First-principles data

Calculations on monoclinic C2H12O4S (P21/c, monoclinic) with r²SCAN+rVV10 yield an average C Bader charge of -0.21 e, an average H Bader charge of 0.36 e, an average O Bader charge of -1.30 e and an average S Bader charge of 1.26 e.
With DFT (r2SCAN), we obtain for tetragonal Rh3CuGa4 (I4/mmm, tetragonal) an average Rh Bader charge of -0.69 e, an average Cu Bader charge of -0.05 e and an average Ga Bader charge of 0.53 e.
Calculations on tetragonal Sr3Cu2O4Cl2 (I4/mmm, tetragonal) with DFT (r2SCAN) yield an AFM–PM transition temperature TN of 207 K, a mean-field transition temperature TMF of 378 K, an asymptotic Curie temperature of -311 K, a spin-wave bandwidth of 505 meV and a maximum spin-wave velocity of 150 km/s.
Calculations on tetragonal La2PdAl7 (P-4m2, tetragonal) with DFT (r2SCAN) yield a mean Bader atomic volume of lanthanum of 23.4 Å^3, a mean Bader atomic volume of palladium of 27.5 Å^3 and a mean Bader atomic volume of aluminum of 18.9 Å^3.
Calculations on Ba2InNbO6 (Fm-3m) with DFT (r2SCAN) yield an electron effective mass m* of 2.50 mₑ.
Calculations on orthorhombic RbLiO (Pnma, orthorhombic) with DFT (r2SCAN) yield an electron effective mass m* of 0.43 mₑ.
Calculations on Mn2ZrTe4 (C2/m) with r²SCAN+rVV10 yield a plasma frequency ωp of 0.33 eV, a square root of the mean-square Fermi velocity of 2.04 ×10⁵ m/s, a smallest principal plasma frequency of 0.15 eV, a maximum plasma frequency of 0.48 eV and a ρ0λ along the best axis of 527 ×10⁻¹⁶ Ω m².
Calculations on orthorhombic Cs2ZrSe3 (Cmcm, orthorhombic) with r²SCAN+rVV10 yield a C11 of 31.3 GPa, a C12 of 16.3 GPa, a C13 of 10.2 GPa, a C22 of 44.6 GPa, a C23 of 15.0 GPa and a C33 of 55.6 GPa.
With DFT (r2SCAN), we obtain for TiTa4B6 (Cmmm) a mean Bader atomic volume of titanium of 8.5 Å^3, a mean Bader atomic volume of tantalum of 12.9 Å^3 and a mean Bader atomic volume of boron of 9.3 Å^3.
With DFT (r2SCAN), we obtain for tetragonal La2Pd3Zn4Ga (P-4m2, tetragonal) a cell volume per atom of 19.4 Å^3/atom.
Calculations on orthorhombic Sr3Au4Sb4 (Immm, orthorhombic) with r²SCAN+rVV10 yield an avg. Im ε_inter for λ from 800 to 2500 nm of 22.
With DFT (r2SCAN), we obtain for LaNiPdSn2 (P4/nmm) an electric field gradient (EFG) Vzz at lanthanum nuclei of 2.45 ×10²¹ V/m², an asymmetry parameter η of the La EFG tensor of 0.00, a magnitude of e²qQ/h at the La site of 12.2 MHz, a highest zero-field quadrupole resonance frequency of the La nuclei of 2.61 MHz, an electric field gradient (EFG) Vzz at nickel nuclei of -1.28 ×10²¹ V/m² and an asymmetry parameter η of the Ni EFG tensor of 0.00.